Task: estimate the EAM (force field) result for L12 PdCu$_{3}$.
Answer: isotropic shear modulus μ (Hill approximation) 31.62 GPa, polycrystalline Young's modulus (Hill) 87.39 GPa, C$_{11}$ 140.6 GPa, C$_{12}$ 114.7 GPa and C$_{44}$ 56.52 GPa